| Crystal | Symmetry | Method | Remark | ΔH_f [eV per atom] | experiment |
|---|---|---|---|---|---|
| K2CdGeSe3S | Cmm2 | DFT (PBEsol) | - | -0.80 | - |
| CrAg3 | Pm-3m | r2SCAN+rVV10 | - | 0.17 | - |
| Pt2NiCu3 | C2/m | rVV10 | doubtful: it includes the strain energy of another functional's geometry | -0.08 | - |
| RaPbCl6 | R-3 | DFT (r2SCAN) | - | -1.59 | - |
| Nb5Fe | P4/mmm | PET-OMat-S (machine-learned potential) | - | 0.01 | - |
| Ga2AlN2P | P3m1 | RPA@r2SCAN | - | -0.57 | - |
| Na4AlGa3O8 | P1 | DFT (r2SCAN) | - | -2.28 | - |
| Sr4AuAg3 | Pmm2 | r2SCAN+rVV10 | - | -0.40 | - |
| Ba2MgMnO6 | Fm-3m | DFT (PBEsol) | - | -2.34 | - |
| HfTaAl | P63/mmc | RPA@r2SCAN | - | -0.24 | - |
| CsRbCd2SbAs | Amm2 | DFT (LDA) | doubtful: it includes the strain energy of another functional's geometry | -0.41 | - |
| Zn2Pb4I11Br | Pm | vdW-DF-C09 | doubtful: it includes the strain energy of another functional's geometry | -1.00 | - |
| TlPbBr3 | Pnma | hybrid DFT (HSE06) | - | -1.03 | - |
| CaInCl3 | R3m | RPA@r2SCAN | - | -2.00 | - |
| C4H6N2Te3 | P21/c | r2SCAN+D3(BJ) | - | 0.21 | - |
| SrI2 | P63/mmc | DFT (PBEsol) | - | -1.72 | SrI2 (SrI2 type): formation enthalpy -561 kJ/mol |
| CaAl2Sb | P4/mmm | hybrid DFT (HSE06) | - | -0.23 | - |
| LaIrPb2 | Cmcm | PET-OMat-S (machine-learned potential) | - | -0.29 | - |
| SrCu3O4 | P4/mmm | MS1 | doubtful: it includes the strain energy of another functional's geometry | -1.22 | - |
| ordered InP0.5Sb0.5 | P3m1 | DFT (PBEsol) | - | -0.08 | - |
| SrNiH6 | R-3m | DFT (PBEsol) | - | -0.31 | - |
| Ta3Cr2Mo4 | P-3m1 | DFT (PBEsol) | - | 0.00 | - |
| In2Au4SbP | I4/mmm | SCAN+rVV10 | - | -0.09 | - |
| TiPtSi | P-62m | rev-vdW-DF2 | doubtful: it includes the strain energy of another functional's geometry | -0.96 | - |
| Mg6S5Te | R3 | PET-OMat-S (machine-learned potential) | - | -1.31 | - |
| Hf4GaSe8 | F-43m | AM05 | doubtful: it includes the strain energy of another functional's geometry | -1.15 | - |
| SnGe4Se5 | Immm | hybrid DFT (HSE06) | doubtful: it includes the strain energy of another functional's geometry | -0.18 | - |
| Y4HfRh5 | P4/mmm | MACE-MPA-0 (machine-learned potential) | - | -0.86 | - |
| MnCo2Al5 | I4/mmm | DFT (LDA) | doubtful: it includes the strain energy of another functional's geometry | -0.40 | - |
| SbFeO3 | R3c | DFT (r2SCAN) | not the ground state; doubtful: it includes the strain energy of another functional's geometry | -1.39 | - |
| Mn4CuAl5 | P4/mmm | DFT (r2SCAN) | - | -0.31 | - |
| Sr3TiAl2O9 | P-3m1 | GAM | - | -2.32 | - |